Simulation summary

formula  space group  method  polycrystalline shear modulus in the Voigt-Reuss-Hill approximation [GPa]  VRH Young's modulus [GPa]  stiffness matrix element C11 [GPa]  stiffness matrix element C12 [GPa]
Ga$_4$TeSe$_2$S  P3m1  PBE+D3(BJ)  20.00  49.41  89.16  23.10